Q: What does r2SCAN give for Nb6Mo (C2/m)?
A: The states at the Fermi level is 1.18 per eV per atom.

Q: What does r2SCAN give for monoclinic Ag5AuTe3 (C2/c)?
A: The states at the Fermi level is 0.039 per eV per atom.

Q: What does r2SCAN give for monoclinic PdGa2Sn (P2_1/m)?
A: The states at the Fermi level is 0.35 per eV per atom.

Task: estimate the r2SCAN result for Zr3Cu2Zn4 (Cccm).
Answer: states at the Fermi level 0.73 per eV per atom

Q: What does r2SCAN give for tetragonal Zr2Cu (I4/mmm)?
A: The states at the Fermi level is 0.53 per eV per atom.

Q: What does r2SCAN give for rhombohedral YZr3Al8 (R3m)?
A: The states at the Fermi level is 0.40 per eV per atom.

Task: estimate the r2SCAN result for tetragonal La2YSn2 (P4/mbm).
Answer: states at the Fermi level 0.59 per eV per atom

Task: estimate the r2SCAN result for Mo2Rh9Zn (P4/mmm).
Answer: states at the Fermi level 0.69 per eV per atom

Task: estimate the r2SCAN result for orthorhombic V3WMo8 (Immm).
Answer: states at the Fermi level 0.54 per eV per atom

Task: estimate the r2SCAN result for tetragonal MoMnRh6 (P4/mmm).
Answer: states at the Fermi level 0.66 per eV per atom

Q: What does r2SCAN give for tetragonal Au2Ge2Bi (I4/mmm)?
A: The states at the Fermi level is 0.34 per eV per atom.

Task: estimate the r2SCAN+rVV10 result for CeHBr (R-3m).
Answer: states at the Fermi level 0.30 per eV per atom